First-principles data

compound, space group, system, method, theoretical bandgap [eV]
SrPbHf2O6, Amm2, -, HSE06@PBE, 4.64
V2SeS, P-6m2, -, AM05, 0.00
SnGeO2, P4/nmm, uniaxial strain ∥ [110]: +1%, PBE0@PBE, 2.23
FeCo2Pt, Pmm2, uniaxial strain ∥ [010]: +2.4%, LDA, 0.00
YAlAs2, P4/mmm, -, LDA, 0.00
HfSi2O6, C222, +5.4% shear strain between [100] and [010], HSE06@PBE, 6.72
CdHgZn2S4, P3m1, +2% biaxial strain parallel to (10-10), GW (G0W0 from PBE), 1.27
MgCd4O5, I-4, -, PBEsol, 0.22
AlPb2NbO6, Pmm2, -, r²SCAN, 2.06
Ta3Zr2NbN3, Cm, "under biaxial strain of +1.5% in the (001) plane, other dimensions fixed", r²SCAN, 0.00
CdHgSTe, P3m1, "under biaxial strain of +2% in the (0001) plane, other dimensions fixed", r²SCAN+rVV10, 0.00
H2HgSiO4, Pmc21, -, HSE06@PBE, 2.32